{"formula": "hydroxyl-covered monoclinic HfO2(-111) with OH densities of 2.3 nm⁻² (terminal) and 2.3 nm⁻² (bridging)", "case": "surface Hf atom (bonded to 6 O, and to N of the adsorbate; 1.8 Å below the adsorbate-free surface's top heavy atom; one of 2 alike) beside the adsorbed product of the step O-H* + ZrCp(NMe2)3 → O-Zr(C5H5)(NMe2)2* + HNMe2, surface coverage 0.76 nm⁻²", "xc": "PBEsol ΔSCF on r2SCAN+rVV10 geometries", "remark": "its lab check passed, but had no case like this; the product may have lower forms; less sure for a transition metal in a compound", "binding energy offset of the hafnium 4f7/2 photoemission peak from the substrate's own peak [eV]": -0.01}